{"compound": "Nb4Si3", "space_group": "C2/c", "method": "DFT (r2SCAN)", "calculated band gap [eV]": 0.0}
{"compound": "rhombohedral NiMnAl2O6", "space_group": "R3", "method": "r2SCAN+U", "calculated band gap [eV]": 1.7}
{"compound": "orthorhombic FeF4", "space_group": "P21212", "method": "DFT (r2SCAN)", "calculated band gap [eV]": 1.9}
{"compound": "tetragonal V2Mn2C", "space_group": "P4/mmm", "method": "DFT (r2SCAN)", "calculated band gap [eV]": 0.0}